DFT-PBEsol predicts that the (100) surface of HgBa$_{2}$AsSb (P2$_{1}$/m) (15.3-Å-thick slab) has an electron affinity of 2.84 eV. HLE16 gives the (010) surface of ZrKSe$_{2}$F (P2$_{1}$/m) (7.7-Å-thick slab) an electron affinity of 4.56 eV.